We ran revTPSS on PdNi2Al in P4/mmm (at 7.5 GPa) and found that its density of states within about 0.2 eV of the Fermi level is 0.718 states/eV per atom, its mean Fermi velocity is 2.968 10⁵ m/s, its spin polarisation near the Fermi level is -52.60 % and its largest spin moment on one atom is 0.344 μB.

We ran DFT (LDA) on orthorhombic As1 B2 In2 N3 in Pmm2 and found that its density of states within about 0.2 eV of the Fermi level is 0.264 states/eV per atom.

When rutile tungsten dioxide (under biaxial strain of -0.5% in the (100) plane) is calculated with revTPSS, the density of states within about 0.2 eV of the Fermi level is 0.237 states/eV per atom.

We ran PBEsol+U on LaAuF6 in Fm-3m and found that its density of states within about 0.2 eV of the Fermi level is 0.849 states/eV per atom.

When Heusler TiFe2Sn in Fm-3m (+3.6% shear strain between [001] and [110]) is calculated with DFT (LDA), the density of states within about 0.2 eV of the Fermi level is 0.233 states/eV per atom, the mean Fermi velocity is 1.585 10⁵ m/s, the energy relative to the unstrained cell is 6.290 meV/atom and the shear stress is 4.339 GPa.

We ran optB86b-vdW on orthorhombic C2 Nb1 W1 in Pmm2 and found that its density of states within about 0.2 eV of the Fermi level is 0.640 states/eV per atom and its mean Fermi velocity is 3.587 10⁵ m/s.

We ran AM05 on hexagonal Hf1 Ni6 Ta1 in P-6m2 and found that its density of states within about 0.2 eV of the Fermi level is 0.459 states/eV per atom.

We ran r²SCAN+rVV10 on tetragonal Bi1 Hf2 Sb1 Sc2 in I4mm and found that its density of states within about 0.2 eV of the Fermi level is 0.863 states/eV per atom.